compound  case  functional  remark  transition level above valence band of amorphous HfO2 (+4/+3) [eV]
an O vacancy with added 2 H near the interface of amorphous HfO2 on amorphous SiO2  2.0 Å into the amorphous HfO2 from interface 1  TASK  one site in one model; a metastable level in HSE06; the passivant doesn't stay bonded at the defect; the defect moves or rebonds away from this site; an unsure charge correction; the same calculation in HSE06 missed its lab check  4.09